{"formula": "monoclinic HfO2", "sg": "P21/c", "case": "Al on Hf's site next to interstitial H, charge -1, spin 1/2, about C1 symmetry, nucleus: Hf with 7 O at 2.05 to 2.36 Å and 1 H at 2.56 Å, with the most spin", "xc": "HSE06", "remark": "hardly checked against measurements for such a metal; this charge is never the stable one; the orbital term is left out, and may be large; the isotropic part lacks core polarization", "¹⁷⁷Hf Fermi contact hyperfine interaction [MHz]": -17.5, "¹⁷⁷Hf anisotropic hyperfine parameter b (A∥ = a + 2b) [MHz]": 6.77}